Q: What does GGA-PBE give for the (100) surface of rutile-type ZrO2 in P42/mnm (7.4 Å film)?
A: The ionization potential is 7.42 eV.

Q: What does GGA-PBE give for Al<sub>4</sub>PBi<sub>2</sub>Sb in P3m1?
A: The density of states within about 0.4 eV of the Fermi level is 0.069 states/eV per atom.

Task: estimate the LDA result for In<sub>4</sub>GaAs<sub>5</sub> in Imm2.
Answer: formation energy -0.22 eV per atom

Q: What does PET-OMat-S+D3(BJ) (machine-learned potential) give for a 2D slab of Sn<sub>3</sub>S<sub>4</sub>Se<sub>2</sub> in Cm (number of layers: 1)?
A: The cleavage energy is 0.33 J/m².

Task: estimate the GGA-PBEsol result for MnCs₂H₅F in I4mm (remark: doubtful: the cell and its end members may not have kept one structure).
Answer: energy of mixing from Cs2MnF6 and Cs2MnH6 in the Fm-3m structure -27.28 meV/atom

Task: estimate the GGA-PBE result for Ge substituting for P (next to 3 Al and 1 Ga) in Ga2AlP2As in P3m1 (1 in 8).
Answer: lattice constant a 3.957 Å, lattice constant c 9.762 Å, mean distance from the doped site to its 4 nearest neighbours 2.454 Å and change in volume per atom 1.323 %

Q: What does r²SCAN give for a neutral Se interstitial in Li2CSe3 in P63/mcm (36-atom cell)?
A: The density of states within about 0.4 eV of the Fermi level is 0.126 states/eV per atom.

Q: What does Stillinger-Weber (force field) give for Cd<sub>3</sub>ZnSe<sub>4</sub> in Pmm2?
A: The bulk modulus is 57 GPa.

Q: What does GGA-PBE give for a neutral Ga-site vacancy (next to 8 Ga, 3 Nb and 1 Ta) in TaNbGa<sub>6</sub> in C2/m (vs. pure elements, 24 atoms/cell)?
A: The formation energy is 1.12 eV.

Q: What does GGA-PBE give for the (11-20) surface plane of HfZrN<sub>2</sub> in P-6m2 (9.4-Å-thick slab)?
A: The density of states within about 0.2 eV of the Fermi level is 0.493 states/eV per atom.

Measurements on CuGaS2 (chalcopyrite, I-42d) find a density of 4.35 g/cm³.
Q: What does GGA-PBE give for CuGaS<sub>2</sub> in Pmn2<sub>1</sub>?
A: The lattice constant a is 3.827 Å, the lattice constant b is 7.577 Å, the lattice constant c is 5.361 Å, the density is 4.217 g/cm³, the mean distance to the nearest neighbour is 2.274 Å and the shortest distance between two atoms is 2.223 Å.

Q: What does optB88-vdW give for the (100) surface plane of Sr<sub>2</sub>HfZrO<sub>6</sub> in I4/m (8.6-Å-thick slab)?
A: The ionization potential is 5.87 eV.

Task: estimate the GGA-PBE result for Sc<sub>3</sub>CuRu<sub>2</sub> in P-3m1.
Answer: density of states within about 0.4 eV of the Fermi level 0.521 states/eV per atom, shear modulus (Hill average) 53.99 GPa, Young's modulus (Hill average) 141.6 GPa, highest zone-centre vibration of the computed cell 255.5 cm⁻¹, Drude plasma energy (mean over directions) 3.558 eV and Drude plasma energy (in the basal plane) 3.614 eV

Task: estimate the rigid-ion Morse (force field) result for Li2SiGeO5 in Cc.
Answer: shear modulus (Hill average) 35.81 GPa, Young's modulus (Hill average) 91.05 GPa, highest zone-centre vibration of the computed cell 1010 cm⁻¹, energy of mixing from Li2Si2O5 and Li2Ge2O5 in the Ccc2 structure 3.995 meV/atom, Poisson's ratio (Hill average) 0.272 and longitudinal speed of sound in a polycrystal 6.274 km/s

Task: estimate the HSE06@PBE result for a sheet of In2SeS in R3m (1 layer).
Answer: calculated band gap 2.51 eV

Q: What does GGA-PBEsol give for the (110) surface plane of YAuPb in F-43m (11.9-Å-thick slab)?
A: The mean distance to the nearest neighbour is 2.883 Å, the distance between the film's outermost nuclei is 10.18 Å and the shortest distance between two atoms is 2.796 Å.